First-principles data

nickel monosilicide (Pnma), random distribution of Ru on the Ni sublattice, 6.2 defects per 100 lattice sites, i.e. 12% of the Ni sublattice by GGA-PBEsol (remark: a cell changed shape, which a film might not allow) => shortest distance from Ru to the nearest Ru 2.85 Å, shortest distance from Ru to the nearest Ni 2.69 Å, shortest distance from Ru to the nearest Si 2.28 Å, shortest distance from Ni to the nearest Ni 2.60 Å, shortest distance from Ni to the nearest Si 2.22 Å, shortest distance from Si to the nearest Si 2.55 Å